Simulation summary

r²SCAN+rVV10 gives an F atom (bonded to C) of intact adsorbed CF on clean Ir(111) (adsorption density 0.98 nm⁻²) a F-C bond distance of 1.32 Å and a perpendicular height above the outermost heavy atom of the adsorbate-free substrate of 2.6 Å.

r²SCAN+rVV10 gives an F atom (bonded to C of the surface) of reacted XeF2 (split into Xe (with no bond to the surface), CH3F (with CH3 from the slab, with no bond to the surface) and F (on Si)) on non-crystalline SiO$_{2}$ carrying 4.1 Si-CH$_{3}$ terminations per nm² of surface (adsorption density 0.69 nm⁻²) (remark: one small patch, and a learned potential made the glass; other products may be lower) a F–C(surf) bond length of 1.39 Å and a perpendicular height above the outermost heavy atom of the adsorbate-free substrate of -0.2 Å.

r²SCAN+rVV10 predicts that an F atom (bonded to C; one of 3 alike) of gaseous 2,2,2-trifluoroethanol (CF3CH2OH) (free gas-phase molecule) has a F-C bond distance of 1.35 Å.

r²SCAN+rVV10 predicts that an F atom (bonded to C; one of 3 alike) of intact adsorbed CF3COOH on clean Rh(111) (adsorption density 1.01 nm⁻²) has a F-C bond distance of 1.34 Å and a perpendicular height above the outermost heavy atom of the adsorbate-free substrate of 3.1 Å.

r²SCAN+rVV10 gives an F atom (bonded to C, and to Al of the surface) of intact adsorbed octafluorocyclobutane on pristine α-Al$_{2}$O$_{3}$(0001) (adsorption density 0.73 nm⁻²) a F-C bond distance of 1.38 Å, a F–Al(surf) bond length of 2.06 Å and a perpendicular height above the outermost heavy atom of the adsorbate-free substrate of 2.2 Å.

r²SCAN+rVV10 predicts that an F atom (in C5HF6O2; bonded to C; one of 6 alike) of reacted hexafluoroacetylacetone (enol) (split into C5HF6O2 (on Zr) and H (on O)) on hydroxylated monoclinic ZrO2(-111), with 4.5 bridging OH per nm² (coverage 0.75 per nm²) (remark: other products may be lower) has a F-C bond distance of 1.34 Å and a perpendicular height above the outermost heavy atom of the adsorbate-free substrate of 1.7 Å.

r²SCAN+rVV10 predicts that an F atom (bonded to C, and to Mo of the surface; one of 3 alike) of intact adsorbed hexafluorobutadiene on Mo(110)-(2×1) with 0.5 ML of O in threefold hollow sites (adsorption density 0.89 nm⁻²) (remark: a bond of the surface opens) has a F-C bond distance of 1.43 Å, a F–Mo(surf) bond length of 2.37 Å and a perpendicular height above the outermost heavy atom of the adsorbate-free substrate of 1.2 Å.

r²SCAN+rVV10 predicts that an F atom (bonded to C; one of 2 alike) of intact adsorbed CF2 on Si-terminated bare CoSi$_{2}$(111) surface (outermost trilayer Si-Co-Si) (adsorption density 0.91 nm⁻²) (remark: at best metastable, as a reacted form is lower) has a F-C bond distance of 1.35 Å and a perpendicular height above the outermost heavy atom of the adsorbate-free substrate of 2.1 Å.

r²SCAN+rVV10 predicts that an F atom (in CHF2; bonded to C; one of 2 alike) of reacted CF2 (turned into CHF2 (with H from the slab, on O)) on Si(100)-(2×1), with one OH and one H on each dimer, and every OH on the same side of the row (coverage 0.85 per nm²) (remark: other products may be lower) has a F-C bond distance of 1.37 Å and a perpendicular height above the outermost heavy atom of the adsorbate-free substrate of 1.2 Å.

r²SCAN+rVV10 predicts that an F atom (bonded to C; one of 6 alike) of intact adsorbed hexafluoroacetylacetone (enol) on bare RuAl (110) substrate (adsorption density 1.00 nm⁻²) has a F-C bond distance of 1.34 Å and a perpendicular height above the outermost heavy atom of the adsorbate-free substrate of 3.0 Å.

r²SCAN+rVV10 gives an F atom (bonded to C) of intact adsorbed CF3COOH on bare TiN (100) substrate (adsorption density 0.86 nm⁻²) (remark: at best metastable, as a reacted form is lower) a F-C bond distance of 1.32 Å and a perpendicular height above the outermost heavy atom of the adsorbate-free substrate of 3.9 Å.

r²SCAN+rVV10 predicts that an F atom (bonded to C; one of 4 alike) of intact adsorbed C2F4 on bare Cu(111) (coverage 1.14 per nm²) has a F-C bond distance of 1.35 Å and a perpendicular height above the outermost heavy atom of the adsorbate-free substrate of 3.0 Å.

r²SCAN+rVV10 predicts that an F atom (in a molecule with no bond to the surface; bonded to C; one of 3 alike) of intact adsorbed CHF3 on bare a-InGaZnO$_{4}$ (adsorption density 0.86 nm⁻²) (remark: one small patch, and a learned potential made the glass) has a F-C bond distance of 1.35 Å and a perpendicular height above the outermost heavy atom of the adsorbate-free substrate of 0.6 Å.

r²SCAN+rVV10 predicts that an F atom (bonded to C; one of 5 alike) of intact adsorbed hexafluoroacetylacetone (enol) on bare, unpassivated ($\bar{1}$11) surface of the monoclinic polymorph of HfO$_{2}$ (adsorption density 0.76 nm⁻²) (remark: at best metastable, as a reacted form is lower) has a F-C bond distance of 1.33 Å and a perpendicular height above the outermost heavy atom of the adsorbate-free substrate of 2.0 Å.

r²SCAN+rVV10 gives an F atom (in CF; bonded to C) of reacted CF2 (split into CF (on Al) and F (on Al)) on bare Al(111) (coverage 0.91 per nm²) (remark: other products may be lower) a F-C bond distance of 1.38 Å and a perpendicular height above the outermost heavy atom of the adsorbate-free substrate of 2.6 Å.

RPBE at r²SCAN's lattice predicts that an interstitial F atom next to vanadium substituting for Si in 4H-SiC (4H structure, net charge +1, Cs-symmetric geometry) (remark: further local modes may be missing) has a F–C bond length at the defect of 1.467 Å.